DD-PBE0 on HSE06 geometries gives Br on O's site in monoclinic HfO2 (space group P21/c) (charge +2, spin 1/2, on the O site with 3 Hf at a mean 2.08 Å, about C1 symmetry, nucleus: Hf with 7 O at 2.06 to 2.31 Å and 1 Br at 2.86 Å, 2.17 Å from the atom with the most spin) (remark: this charge is never the stable one; the isotropic part lacks core polarization) a ¹⁷⁷Hf isotropic hyperfine parameter a_iso of -11.4 MHz and an axial part (A∥ − A_iso)/2 of the ¹⁷⁷Hf hyperfine tensor of -0.45 MHz.